Calculated properties

MACE-MPA-0 (machine-learned potential) gives La₃ScCo₄Ge₂Si₂ in I4mm (remark: doubtful: it relaxed to a cell whose proportions differ from the given one's by over 8%) a formation energy of -0.65 eV atom⁻¹.
MS0 predicts that W4MoS6Te4 in Cm (remark: doubtful: it includes the strain energy of another functional's geometry) has a formation energy of -0.49 eV atom⁻¹.
r²SCAN predicts that GaAlS₃ in Cmc2₁ (remark: doubtful: it includes the strain energy of another functional's geometry) has a formation energy of -1.04 eV atom⁻¹.
r²SCAN gives Cu₄As in I4/m a formation energy of 0.05 eV atom⁻¹.
PET-MAD-S 1.6 (machine-learned potential) gives ordered CdS₀.₂Se₀.₈ in I-4m2 a formation energy of -0.77 eV atom⁻¹.
HSE gives Bi₂SSe₂ in Pnma a formation energy of -0.37 eV atom⁻¹.
PET-OMAD-S (machine-learned potential) gives MgHgSe2 in Pmn21 a formation energy of -0.70 eV atom⁻¹.
HSE gives LaAgMo₂O₈ in I-4 a formation energy of -2.18 eV atom⁻¹.